Task: estimate the r²SCAN+rVV10 result for CsHoGeSe3 [P21/m] (remark: 4f levels left out).
Answer: calculated bandgap 1.20 eV